γ-GaSe, substitutional Ca impurity at the Ga site (site 1 of 2), 1 in 14 / DFT (LDA) (remark: doubtful: it includes the strain energy of another functional's geometry) / substitution energy E_sub -0.79 eV